First-principles data

compound  case  theory  remark  result
gas-phase dissociative ionization e⁻ + AlCl3(thf) → AlCl3⁺ + THF + 2 e⁻  thf: tetrahydrofuran  ωB97M-V//ωB97X-D3(BJ)  not checked against measurements  thermochemical threshold at 0 K 12.99 eV
clean (111) surface of copper  N atom (bonded to H, N and C, and to Cu of the surface) of intact adsorbed MeNHNH2, surface coverage 1.14 nm⁻²  r2SCAN ΔSCF on r2SCAN+rVV10 geometries  its lab check passed, but had no case like this  Fermi-referenced N 1s XPS binding energy calibrated to a single measured peak 400.92 eV
perovskite SrTiO3 with 1 Ba for Sr in 4 formula units  (001) film at +1% biaxial strain, space group Pmm2, pseudocubic axes a ≤ b  DFT-PBEsol  not checked against measurements; for one orientation of the dopants; its symmetry isn't settled  a 3.957 Å; b-axis length 3.957 Å; c 3.884 Å; V/f.u. 60.81 Å3; mean octahedron–anion–octahedron bond angle 173.3 °
oxygen at the coincidence-lattice interface of iridium (111) with the titanium-terminated (111) face of TiN  interfacial solute density of one atom per 1.02 nm², 16:13 surface cells in coincidence at 13.9°, TiN side strained by 0.8% and 0.8%  RPBE  not checked against measurements; an idealized interface, with no sites tried inside the TiN  ΔE_seg for the most stable segregation site, bulk Ir substitutional reference (negative = attractive) -2.91 eV
a free-standing (110) film of 8 cation layers cut from polar orthorhombic (Pca21) ZrO2  polar axis c, in-plane lattice relaxed, with areas as cut, bare  one-shot HSE06 on r2SCAN+rVV10 orbitals and geometries  this method missed its lab check; the k-mesh can miss a band edge  ionization energy from the bulk VBM averaged over both surfaces 6.92 eV
reaction AlH(Cp)* → Al(Cp)* + H* on Al-terminated RuAl(100)  -  r2SCAN+rVV10//rev-vdW-DF2  the same calculation in rev-vdW-DF2 missed its lab check; the top lies below the separated reactants or products  energy barrier for the surface reaction from the adsorbed initial state 0.90 eV
gas-phase ion-pair formation e⁻ + ZnH(OMe) → Zn(OMe)⁺ + H⁻ + e⁻  -  r2SCAN-D4//ωB97X-D3(BJ)  not checked against measurements  thermochemical threshold at 0 K 11.18 eV
a single Ru adatom on W(110) with In in a quarter of its top layer  -  DFT-PBEsol  not checked against measurements; the added element's arrangement is assumed  adatom migration barrier for hopping in the most favorable direction 1.842 eV; barrier for replacement of a surface-layer atom by the adatom (exchange process) 2.093 eV